{"compound": "amorphous InGaZnO4 of low density (5.24 g/cm³)", "system": "O atom (neighbours Ga at 1.88 Å (which has 4 O), Ga at 1.92 Å (5 O), In at 2.11 Å (4 O); 3.41 Å from the defect) at an O vacancy (charge 0; the missing O was bonded to 2 In and 2 Zn; nearest metals In at 1.8 Å, In at 2.2 Å, Zn at 2.5 Å and Zn at 2.6 Å)", "method": "HSE06 on r2SCAN geometries", "remark": "such values missed their lab check; a learned potential made the glass", "C_Q(¹⁷O) [MHz]": 3.64, "EFG asymmetry parameter η": 0.76}
{"compound": "AuCl⁻ + NH3 channel of dissociative attachment to AuCl(NH3) in the gas phase", "method": "CCSD(T)//ωB97X-D3(BJ)", "remark": "not checked against measurements", "0 K thermochemical limit for the reaction [eV]": -0.15}
{"compound": "ScF3(100) (5-fold-coordinated site)", "system": "top Sc atom (originally bonded to 5 F) carrying 1 py (py = pyridine), 1.62 nm² cell", "method": "r2SCAN+rVV10", "atoms-in-molecules (AIM) Bader charge of Sc [e]": 2.26, "summed ligand Bader charge [e]": 0.13, "outward movement of the Sc atom [Å]": 0.08, "shortest bond distance from the Sc atom to the surface [Å]": 2.00, "CN of Sc to the surface (remaining bonds, excluding ligands)": 5}
{"compound": "CHCCHCCF2 adsorbed on Al-terminated theta-CuAl2(001)", "method": "r2SCAN+rVV10//rev-vdW-DF2", "remark": "the same calculation in rev-vdW-DF2 missed its lab check on binding energies", "harmonic Gibbs free energy of adsorption at 10 Pa and 200 °C [eV]": -2.61, "harmonic Gibbs free energy of adsorption at 10 Pa and 300 °C [eV]": -2.29, "harmonic Gibbs free energy of adsorption at 10 Pa and 400 °C [eV]": -1.97}
{"compound": "SiO2/Si(001) stack (structure 2)", "system": "O atom (bonded to 2 Si at 1.62 to 1.64 Å with an angle of 130°; 2.6 Å from the defect's centre; 0.2 Å into the Si from the interface) at interstitial H (charge 0; spin moment 1 μB; 1.9 Å into the Si from the interface) in a stack", "method": "r2SCAN ΔSCF on HSE06 geometries", "remark": "atoms' shifts narrowly missed their lab check; one small model of the interface; the mean of any spin-split line", "ΔEB(O 1s) relative to the same atom in the defect-free system [eV]": -0.12}
{"compound": "Ca-Si co-doped wurtzite AlN with 12.5% Ca and 12.5% Si on the cation sites", "system": "stress-free, one quasi-random Al36Ca6Si6N48 cell", "method": "HSE06", "remark": "the same calculation in r2SCAN+rVV10 missed its lab check", "electromechanical coupling coefficient k_t² [%]": 6.7}
{"compound": "antipolar orthorhombic (Pbca) Hf0.5Zr0.5O2 with La on 12.5% of the cation sites and Ta on 12.5% of the cation sites", "system": "stress-free, one quasi-random Hf12Zr12La4Ta4O64 cell", "method": "r2SCAN+rVV10", "remark": "not checked against measurements", "shortest axis of the pseudocubic unit cell [Å]": 5.081, "intermediate pseudo-cubic cell parameter [Å]": 5.131, "longest edge of the pseudocubic cell [Å]": 5.276}
{"compound": "a free-standing (001) film of 6 cation layers cut from brookite (Pbca) TiO2", "system": "indexed on a 9.2 × 5.4 × 5.1 Å cell, with 1 NH3 taken up on each face per 50 Å² cell", "method": "LDA on r2SCAN+rVV10 geometries", "remark": "not checked against measurements; sensitive to the arrangement of H", "absolute value of the vacuum-level discontinuity across the film [eV]": 0.00}
{"compound": "scandium-doped tetragonal Hf0.5Zr0.5O2 (space group P42/nmc) with Sc on 6.25% of its cation sites and compensating vacancies on 1.56% of its O sites", "system": "clamped to the polar phase's (111) plane at 0% biaxial strain, in its own lowest orientation, one quasi-random Hf15Zr15Sc2O63 cell", "method": "r²SCAN", "remark": "not checked against measurements", "ε∞ (mean)": 4.87}
{"compound": "clean RuAl(110)", "system": "C atom (bonded to H, N and 2 C; one of 2 alike) of intact adsorbed SiH3(NiPr2), coverage 1.00 per nm²", "method": "r2SCAN+rVV10", "remark": "at best metastable, as a reacted form is lower", "d_C-H [Å]": 1.10, "d_C-N [Å]": 1.47, "length of the C–C bond [Å]": 1.53, "perpendicular height above the outermost heavy atom of the adsorbate-free substrate [Å]": 3.5}
{"compound": "rock-salt ZrN", "space_group": "Fm-3m", "system": "Ta on Zr's site next to a vacancy of Zr, in the lowest form on its migration path", "method": "r²SCAN", "remark": "a rival form or path lies close; not checked against measurements", "relaxation volume [Å^3]": -6.4}
{"compound": "wurtzite GaN", "space_group": "P63mc", "system": "interstitial W, net spin 1 μB at charge +5 and 0 μB at charge +4", "method": "DD-r2SCAN", "remark": "an unsure charge correction; such barriers missed their lab check, and real ones can be far lower", "Marcus barrier for electron capture in charge state +5 [eV]": 2.13, "classical hole capture barrier at charge +4 from the configuration coordinate diagram [eV]": 0.00, "Marcus barrier for hole capture in charge state +4 [eV]": 0.00}
{"compound": "amorphous HfO2 surface bearing 6.7 OH groups per nm²", "system": "reaction O-H* + Hf(MeCp)2Me2 → O-Hf(MeCp)Me2* + MeCpH (Hf(MeCp)2Me2 = dimethylbis(methylcyclopentadienyl)hafnium) at a full inhibitor layer of bis(dimethylamino)dimethylsilane (bound by SiMe2(NMe2)2 + H* → SiC4H12N* + C2H7N; 1.7 per nm²), 1.19 nm² cell, gas at 10 Pa", "method": "transition-state theory on HSE06-D3(BJ)//r2SCAN+rVV10", "remark": "not checked against measurements; a higher saddle may lie on the way; a surface atom is drawn up, over an unknown barrier; an unconfirmed saddle; crowded by its periodic images; one patch of a glass that a learned potential made; with estimated vibrations", "log10 of the site-normalised net rate (s⁻¹) at 150 °C, parallel reactions not considered": -33.6, "log10 of the site-normalised net rate (s⁻¹) at 250 °C, parallel reactions not considered": -27.7, "log10 of the site-normalised net rate (s⁻¹) at 350 °C, parallel reactions not considered": -23.6}
{"compound": "single rhodium adatom at a close-packed step of W(110)", "method": "PBEsol", "remark": "the same calculation in r2SCAN+rVV10 missed its lab check on barriers", "terrace migration energy for hopping, upper terrace [eV]": 0.825, "diffusion barrier for hopping along the lower step edge [eV]": 0.548, "hopping barrier for interlayer transport down the step, measured from the upper-edge site [eV]": 1.235, "saddle-point energy for hopping down the step relative to the terrace-diffusion saddle point [eV]": 0.663, "step-descent barrier by exchange, from the upper step edge [eV]": 1.562, "ES barrier for descent by exchange, E_saddle(step) − E_saddle(terrace) [eV]": 0.990}
{"compound": "perovskite-structured CaZrO3", "system": "(001) film at 0% biaxial strain, space group Pnma, pseudocubic axes a ≤ b", "method": "PBEsol on r2SCAN+rVV10 geometries", "remark": "not checked against measurements", "average BEC of O along a [e]": -2.77, "average Born effective charge of O along the b axis [e]": -2.69, "mean O Born charge Z* parallel to the c axis [e]": -2.77}
{"compound": "Ag (silver)", "space_group": "Fm-3m, cubic", "system": "Ga_Ag center", "method": "r²SCAN", "point-defect relaxation volume from a 216-site supercell calculation [Å^3]": -1.5, "shortest defect–Ag distance [Å]": 2.89, "QTAIM charge of the Ga defect atom [e]": 0.25}
{"compound": "F at an interstitial site in amorphous Ga-Zn oxide (Ga:Zn = 2:1 at. ratio)", "system": "at a site where it rests at charge -1 as a fluoride ion, with F bonded to Zn at 2.04 Å, Zn at 2.09 Å, Zn at 2.27 Å, Zn at 2.39 Å, Fermi level at the conduction band minimum, against ½F2", "method": "r²SCAN", "remark": "a learned potential made the glass; not checked against measurements; one site in one model", "defect formation energy, q = -1 [eV]": -3.74}
{"compound": "β-Si3N4", "space_group": "P63/m", "system": "Ga on Si's site, in its lowest form at each charge", "method": "r²SCAN", "remark": "not checked against measurements", "acceptor level (0/−) above Ev [eV]": 0.21, "pressure coefficient of ε(0/-1) − EV [meV/GPa]": 0, "pressure derivative of the (0/-1) level depth below the conduction-band minimum [meV/GPa]": 14}
{"compound": "Σ3 (55-7)//(-1-13) asymmetric [1-10] tilt boundary of a rock-salt MgO bicrystal", "method": "r²SCAN", "remark": "not checked against measurements", "ideal work of separation [J/m^2]": 2.55}
{"compound": "a free-standing (001) film of 6 cation layers cut from tetragonal (P42/nmc) ZrO2", "system": "indexed on a 3.6 × 3.6 × 5.2 Å cell, with 2 × (O added as a peroxide) on each face per 26 Å² cell", "method": "HSE06 on r2SCAN+rVV10 geometries", "remark": "not checked against measurements", "surface energy σ (mean of both faces, relative to the crystal and free O2 at 0 K) [J/m^2]": 1.98, "formation energy relative to monoclinic P21/c bulk and gas-phase O2 at 0 K [meV per cation]": 627.5, "total energy of the corresponding bulk phase relative to the bulk m-phase (P21/c) [meV per cation]": 95.3, "ΔE per O added as peroxide (from bare film + O2, ΔE < 0 favourable) [eV]": 0.570, "absolute value of the vacuum-level discontinuity across the film [eV]": 0.00, "ionization energy shift with respect to the bare film (referenced to the bulk band edge, average of both faces) [eV]": 0.27}
{"compound": "perovskite SrTiO3", "system": "(001) film at +1% biaxial strain, space group Ima2, pseudocubic axes a ≤ b, single domain at 0 K and fixed strain", "method": "LDA", "remark": "the same calculation in r2SCAN+rVV10 missed its lab check; the cell is polar, so this may be a frozen ferroelectric's response; its symmetry isn't settled; omits the quantum motion that keeps real SrTiO3 non-polar", "out-of-plane dielectric constant between fields of ±1 MV/cm": 139, "P(1 MV/cm) − P(0) along the film normal [μC/cm²]": 12.26, "stored energy density U (E = 1 MV/cm, out of plane) [J/cm³]": 5.52}
{"compound": "diamond cubic Si", "space_group": "Fd-3m", "system": "Se on Si's site next to interstitial H, charge +1, C3v symmetry", "method": "RPBE at r2SCAN's lattice", "bond length r(H–Si) at the defect centre (64-site cell, one-point Brillouin-zone sampling) [Å]": 1.544}
{"compound": "Zn-Zr co-doped wurtzite AlN with 8.33% Zn and 8.33% Zr on the cation sites", "system": "(0001) film at 0% biaxial strain, one quasi-random Al40Zn4Zr4N48 cell", "method": "r2SCAN+rVV10", "cell volume divided by the number of cation sites [Å^3]": 21.74, "unit-cell c/a ratio": 1.584, "mean wurtzite internal parameter u": 0.3852, "average in-plane stress (positive = tensile, negative = compressive) [GPa]": 0.0}
{"compound": "the aqueous reaction H3PO4 + SiF2(OH)(OSiF3) → SiF3(OP(O)(OH)2) + SiF2(OH)2", "system": "undissociated molecules at 1 mol/L in pure water, no explicit solvent", "method": "DLPNO-CCSD(T)/CBS//B3LYP-D4 plus ωB97M-V/SMD solvation", "remark": "checked against only a few measurements", "free-energy change ΔG from reactants to products at 25 °C [kJ/mol]": 15.2}
{"compound": "OsBr3⁻ + Br dissociation channel of electron attachment to an isolated OsBr4 molecule", "method": "B2GP-PLYP-D3(BJ)//ωB97X-D3(BJ)", "remark": "not checked against measurements; a ground state's spin is unsure", "0 K thermochemical limit for the reaction [eV]": -0.16}
{"compound": "HfF4(100)", "system": "ligand transfer F* + HCl → Cl* + HF, which hands Cl to a top Hf atom (originally bonded to 6 F), 1.52 nm² cell", "method": "r2SCAN+rVV10", "interatomic Cl-Hf distance in the activated complex (bond made by the reaction) [Å]": 2.61, "interatomic H-F distance in the activated complex (bond made by the reaction) [Å]": 1.28, "interatomic H-Cl distance in the activated complex (bond cleaved by the reaction) [Å]": 1.46, "interatomic F-Hf distance in the activated complex (bond cleaved by the reaction) [Å]": 2.06, "lower bound on the barrier's imaginary frequency along the reaction coordinate at the transition state [1/cm]": 371}
{"compound": "NiSi", "space_group": "Pnma", "system": "(201) surface, outer planes as cut: Si/Si/Ni/Si at depths of 0.0/0.3/0.6/0.8 Å, axes: 5.2 × 3.4 × 5.6 Å", "method": "r2SCAN+rVV10//rev-vdW-DF2", "remark": "not checked against measurements", "work function [eV]": 4.90, "experiment": "NiSi (Pnma): work function = 4.7 eV"}
{"compound": "single Ru adatom on the Cu(100) surface whose outermost layer is one-quarter Si", "method": "transition-state theory on PBEsol with r2SCAN+rVV10's prefactor", "remark": "not checked against measurements; the adatom is metastable, as it's lower once it enters or rearranges the surface; functionals disagree on its spin; the added element's arrangement is assumed; the prefactor is assumed, and may be tenfold off; only a scale, as the barrier is under 3 kT", "kex per path, adatom ↔ surface atom (T = 250 °C) [s⁻¹]": 2.7e+11, "kex per path, adatom ↔ surface atom (T = 400 °C) [s⁻¹]": 5e+11}
{"compound": "the aqueous cleavage of the Si-O bond of SiF3-OSiH3 (a cluster model of SiO2) by acid hydrolysis with H3O⁺", "system": "3 further explicit waters, etchant at 1 mol/L, associative path", "method": "r2SCAN-D4/SMD//B3LYP-D4", "remark": "this method missed its lab check; probably too high, as the hydronium must stay beside the bond", "ΔG(separated reactants → reactant complex) at 25 °C [kJ/mol]": 33.0, "activation free energy ΔG‡ from the isolated reactants to TS1 at 25 °C (H transfer with formation of the Si-O bond) [kJ/mol]": 51.7, "Gibbs free energy of the first intermediate (adduct) relative to the separated reactants at 25 °C [kJ/mol]": 47.9, "Gibbs free energy of the second transition state (H transfer) relative to the separated reactants at 25 °C [kJ/mol]": 57.3, "ΔG of the second intermediate vs. separated reactants (adduct, 25 °C) [kJ/mol]": 51.8, "relative Gibbs energy of the third transition state (hydrogen transfer, 25 °C, separated reactants = 0) [kJ/mol]": 52.2}
{"compound": "amorphous phase of In-Ga-Zn-O with 1:3:2 cation stoichiometry", "system": "In atom (neighbours O at 2.08, 2.09, 2.13, 2.24 and 2.27 Å; nearest metal Ga at 2.99 Å; 2.59 Å from the defect) at an O vacancy (charge +1; the missing O was bonded to 3 In and 1 Ga; nearest metals Ga at 1.8 Å, In at 2.4 Å, In at 2.5 Å, In at 2.6 Å and Zn at 3.0 Å)", "method": "LAK on r2SCAN geometries", "remark": "not checked against measurements; a learned potential made the glass; the isotropic part lacks core polarization; this form is never the stable one in HSE06", "¹¹⁵In isotropic hyperfine coupling constant [MHz]": 76.0, "¹¹⁵In A-tensor principal value (smallest by absolute value) [MHz]": 72.0, "principal hyperfine parameter Aii of ¹¹⁵In (second largest in magnitude) [MHz]": 73.0, "largest-magnitude eigenvalue of the In-115 hyperfine matrix [MHz]": 83.0}
{"compound": "P-4m2 Si3Ge with 2.5×10²⁰ In atoms/cm³ occupying 2.08% of the Ge positions", "system": "ordered alloy, periodic array of neutral dopants, at the undoped r2SCAN lattice, no spin-orbit coupling", "method": "TASK on r2SCAN geometries", "remark": "not checked against measurements", "ΔEV on doping (host-core aligned) [eV]": 0.106, "retained spectral weight at the valence band maximum (VBM) [%]": 82, "In character at the top of the valence band [%]": 5.1, "dopant-induced CB edge shift (host-core reference) [eV]": 0.023, "unfolded spectral weight of the conduction band minimum [%]": 99, "proportion of the CBM wavefunction residing on In [%]": 0.8}
{"compound": "cleavage by OH⁻ in water of the Si–N bond of a corner Si(OH)-NH unit in the silicon nitride cage cluster Si4(NH)6 with its remaining corners capped by H", "system": "3 further explicit waters, etchant at 1 mol/L, associative path", "method": "ωB97M-V/C-PCM//B3LYP-D4", "remark": "this method missed its lab check; ωB97M-V's Si-N barriers are far below those from measured etch rates", "free energy of activation ΔG_act (25 °C, max. rise from reactants or any prior minimum) [kJ/mol]": 63.7, "base-10 logarithm of the per-bond Eyring rate in s⁻¹ at 25 °C and an etchant concentration of 1 mol L⁻¹": 1.6}